Simulation summary

Within DFT (PBE), Y substituting for Zr (YZr) in ZrO2 (space group #68) (+1.5% equibiaxial strain parallel to (110), Y doping level 25%) is found to have a lattice constant a of 5.200 Å, a lattice constant b of 5.200 Å, a lattice constant c of 5.359 Å, a mean distance from the doped site to its 4 nearest neighbours of 2.258 Å and a change in volume per atom of 2.574 %.
ZnCdMg2O4 (space group #156) was studied in DFT (PBE), where its mean electron mass equals 0.23 electron masses.
The (001) surface of PbHfO3 (space group Pnma) (5.8 Å film) was studied in DFT-LDA (remark: doubtful: it includes the strain energy of another functional's geometry), where its surface energy equals 1.1 J/m².
The (010) surface of Li2VO3 (space group Cc) (4.2 Å film) was studied in r2SCAN meta-GGA, where its electron affinity equals 2.6 eV.
Within r2SCAN+D3(BJ), the hexagonal antiperovskite Ba3NaN(11-20) surface (16.7 Å thick) (remark: doubtful: it includes the strain energy of another functional's geometry) is found to have a surface energy of 0.4 J/m².
Within DFT (PBEsol), the MoTiSi2(100) surface (space group #44) (7.7 Å thick) is found to have a density of states within about 0.2 eV of the Fermi level of 0.604 states/eV per atom.
AlGa2As3 (space group #156) was studied in DFT (PBEsol), where its calculated widest gap near the Fermi level equals 0.670 eV and its calculated gap between filled and empty levels equals 0.670 eV.
Experiment gives bulk CdSnP2 (chalcopyrite, I-42d) a band gap of 1.17 eV (298 K, direct). Within vdW-DF-C09, the (11-20) surface of CdSnP2 (space group R3m) (8.3 Å film) is found to have a calculated band gap of 0.6 eV.
A (110) film of YAuPb (about 10 Å thick, with Hg for the outermost Au) was studied in r2SCAN meta-GGA, where its work function equals 4.4 eV.
Within DFT (PBE), an atomically thin sheet of Pt2PdSeS5 (remark: doubtful) is found to have an ionization potential of 6.3 eV.
An atomically thin sheet of BiSbTe3 (space group #160) (2L) was studied in PBE+D3(BJ) (remark: doubtful), where its ionization potential equals 4.8 eV.
When Bi2Se3 (R-3m) is measured, the band gap is 0.3 eV (298 K). Within DFT (PBEsol), Bi2Se3 (space group #62) is found to have a calculated smallest direct gap of 0.904 eV.
the HgCuZr4(101) surface (space group #123) (12.4 Å thick) was studied in vdW-DF-cx, where its calculated band gap equals 0.0 eV.
A neutral N vacancy defect (VN) in Ti4C3N (space group #166) (calculated in a cell of 32 atoms) was studied in r2SCAN meta-GGA, where its density of states within about 0.4 eV of the Fermi level equals 0.219 states/eV per atom.
An atomically thin sheet of Sn4S7Se (space group #8) (1L) was studied in PBE+D3, where its cleavage energy equals 0.3 J/m².
the Ga2MnTi(110) surface (space group #47) (6.6 Å thick) was studied in DFT-LDA, where its work function equals 4.5 eV.
The (100) surface of GaAl4N5 (space group C2/m) (8.4 Å film) was studied in DFT (PBE), where its surface energy equals 3.8 J/m².
Within DFT (PBEsol), SnBa3S5 (space group #140) is found to have a lattice constant a of 8.358 Å and a lattice constant c of 14.37 Å.
In substituting for Si (InSi) (site 2 of 2) in Y2Si2O7 (space group #11) (1 out of 8) was studied in DFT (PBEsol), where its lattice constant a equals 5.095 Å, its lattice constant b equals 8.053 Å, its lattice constant c equals 7.371 Å, its mean distance from the doped site to its 4 nearest neighbours equals 2.017 Å and its change in volume per atom equals 1.925 %.
An atomically thin sheet of Mo2WSe6 (space group #8) (1L) was studied in DFT-LDA, where its ionization potential equals 5.6 eV.
Within DFT (PBE), AlScLa2O6 (space group #148) is found to have a hole mass (harmonic mean over directions) of 1.000 m_e.
Within MACE-MPA-0 (machine-learned potential), a neutral Pt-on-Bi antisite in PdPtSbBi (space group P3m1) (36-atom cell, from the pure elements) is found to have a defect formation energy of 1.3 eV.
Within optB88-vdW, the GaBP2(11-20) surface (space group #160) (3.5 Å thick) is found to have an ionization potential of 5.6 eV.
the AlYO3(11-20) surface (space group #167) (5.3 Å thick) was studied in r2SCAN meta-GGA, where its surface energy equals 1.4 J/m².
A (001) surface slab of SiO2 (thickness ≈ 9 Å, Te substituted for the outermost O) was studied in rev-vdW-DF2, where its calculated smallest direct gap equals 1.584 eV.
A neutral C vacancy defect (VC) in Ni2YB2C (space group #139) (30-site supercell, all Δμ = 0 relative to the elemental phases) was studied in PET-OMat-S (machine-learned potential), where its defect formation energy equals 1.0 eV.
Within r2SCAN meta-GGA, the Cu2ScN2Cl(11-20) surface (space group #187) (6.3 Å thick) is found to have a work function of 4.7 eV.
Within DFT (PBEsol), Sn substituting for As (SnAs) (8-fold site) in RbCsSiAs2 (space group #46) (1 out of 12) is found to have a net spin moment of the cell of 1 μB and a largest spin moment on one atom of 0.237 μB.
the FeCo(100) surface (space group #65) (6.9 Å thick) was studied in DFT (PBEsol), where its mean distance to the nearest neighbour equals 2.363 Å, its distance between the film's outermost nuclei equals 5.509 Å and its shortest distance between two atoms equals 2.340 Å.
Within DFT (PBEsol), Ga substituting for Zn (GaZn) in ZnMgO2 (space group #24) (-1% biaxial strain in the (100) plane, 1/8 doping) (remark: doubtful) is found to have a substitution energy of 0.1 eV.
Within PET-OMat-S (machine-learned potential), a neutral H interstitial defect (H_{i}) in B1 ScP (Sc-rich environment, 32 atoms per supercell) is found to have a defect formation energy of 0.7 eV.
TaScO4 (space group #12) was studied in r2SCAN meta-GGA, where its calculated band gap equals 4.1 eV.